Calculated properties

Task: estimate the HSE03 result for a Li$_\text{Zn}$ center in ZnCa in R$\bar{3}$m, no. 166 (1 of 14 replaced).
Answer: density of states within about 0.4 eV of the Fermi level 0.677 states/eV per atom

Q: What does r²SCAN+SOC give for TaMo in P4mm?
A: The density of states within about 0.4 eV of the Fermi level is 0.676 states/eV per atom.

Task: estimate the PBEsol result for a neutral Pt-on-Si antisite in YPtSi in Pnma (24-atom cell).
Answer: density of states within about 0.4 eV of the Fermi level 0.480 states/eV per atom

Q: What does HSE06 give for AuPdCa in C2/m, no. 12?
A: The density of states within about 0.4 eV of the Fermi level is 0.282 states/eV per atom.

Q: What does HSEsol give for a neutral Cu$_\text{Sb}$ center (5-fold site) in CuPdBaSb$_2$ in P4/nmm, no. 129 (30-atom supercell)?
A: The density of states within about 0.4 eV of the Fermi level is 0.330 states/eV per atom.

Q: What does r²SCAN give for a S$_\text{Se}$ center (next to 5 Ag and 1 Te) in Ag$_4$TeSe$_5$ in I4/m, no. 87 (1 of 15 replaced)?
A: The density of states within about 0.4 eV of the Fermi level is 0.459 states/eV per atom.

Task: estimate the TM result for HgSn$_3$Pb$_2$Te$_6$ in P$\bar{1}$, no. 2.
Answer: density of states within about 0.4 eV of the Fermi level 0.321 states/eV per atom

Q: What does LDA give for a C$_\text{S}$ center (next to 2 Cu and 2 Ge) in Cu$_2$GeS$_3$ in Imm2, no. 44 (1 of 15 replaced)?
A: The density of states within about 0.4 eV of the Fermi level is 0.299 states/eV per atom.

Q: What does HSE06 give for a neutral Cu vacancy in Sr2Cu3Al6 in P31m (33-atom cell)?
A: The density of states within about 0.4 eV of the Fermi level is 0.352 states/eV per atom.

Task: estimate the WC result for a Li$_\text{Al}$ center in hexagonal close-packed Al (doped with 4.17% lithium).
Answer: density of states within about 0.4 eV of the Fermi level 0.420 states/eV per atom

Task: estimate the BLYP result for an O$_\text{N}$ center (site 3 of 6) in W$_2$Ta$_5$CN$_6$ in P3m1, no. 156 (doped with 16.7% oxygen).
Answer: density of states within about 0.4 eV of the Fermi level 0.326 states/eV per atom

Task: estimate the EV93 result for a C$_\text{O}$ center (site 1 of 2) in Cu$_4$O$_3$ in I4$_1$/amd, no. 141 (1 of 12 replaced).
Answer: density of states within about 0.4 eV of the Fermi level 0.265 states/eV per atom, spin polarisation near the Fermi level 0.56 %, net spin moment of the cell 3.436 μB and largest spin moment on one atom 0.472 μB

Q: What does vdW-DF2 give for Al$_7$Ag$_2$La$_2$Sr in C2/m, no. 12?
A: The density of states within about 0.4 eV of the Fermi level is 0.443 states/eV per atom.

Task: estimate the PBEsol result for Mn substituting for Si (site 2 of 3) in Nb5Si3 in Fmmm (1 in 12).
Answer: density of states within about 0.4 eV of the Fermi level 0.511 states/eV per atom, spin polarisation near the Fermi level -4.80 %, net spin moment of the cell 2.516 μB and largest spin moment on one atom 1.944 μB

Q: What does EV93 give for AmRbCO$_5$ in P6$_3$/mmc, no. 194 (remark: doubtful)?
A: The density of states within about 0.4 eV of the Fermi level is 0.425 states/eV per atom and the spin polarisation near the Fermi level is 100 %.

Q: What does LDA give for an Au$_\text{Ir}$ center in Cu$_4$IrHf in F$\bar{4}$3m, no. 216 (1 of 4 replaced)?
A: The density of states within about 0.4 eV of the Fermi level is 0.512 states/eV per atom.

Task: estimate the BEEF-vdW result for a neutral Nb$_\text{W}$ center in Mo$_5$WNb$_4$ in P4/mmm, no. 123 (40-atom supercell).
Answer: density of states within about 0.4 eV of the Fermi level 0.641 states/eV per atom

Task: estimate the LDA result for a Cd$_\text{Ti}$ center in A15 PtTi$_3$ (doped with 16.7% cadmium).
Answer: density of states within about 0.4 eV of the Fermi level 1.078 states/eV per atom

Q: What does r²SCAN+rVV10 give for In substituting for Mg (site 1 of 3) in SrMg6Ga2 in P4/mmm (1 in 24)?
A: The density of states within about 0.4 eV of the Fermi level is 0.357 states/eV per atom.

Task: estimate the r²SCAN result for a S$_\text{As}$ center in AgRaLiAs$_2$ in I$\bar{4}$m2, no. 119 (1 of 10 replaced).
Answer: density of states within about 0.4 eV of the Fermi level 0.202 states/eV per atom

Task: estimate the optB88-vdW result for a neutral Te$_\text{Se}$ center in SnCdSeTe in R3m, no. 160 (28-atom supercell).
Answer: density of states within about 0.4 eV of the Fermi level 0.168 states/eV per atom

Q: What does r²SCAN+rVV10 give for a Nb$_\text{Ta}$ center (site 2 of 2) in 6R-TaS$_2$ (doped with 12.5% niobium) (remark: doubtful: the cells may differ in a second way, such as a distortion that only some of them made, so their differences needn't come from the stated change)?
A: The density of states within about 0.4 eV of the Fermi level is 0.480 states/eV per atom.

Q: What does r²SCAN+rVV10 give for Pt$_2$Mg in I4$_1$/amd, no. 141?
A: The density of states within about 0.4 eV of the Fermi level is 0.422 states/eV per atom.

Q: What does r²SCAN+D3(BJ) give for sulfur-site antimony (next to 3 Ta) in HfTaS2Te2 in P3m1 (1 in 8)?
A: The density of states within about 0.4 eV of the Fermi level is 0.398 states/eV per atom.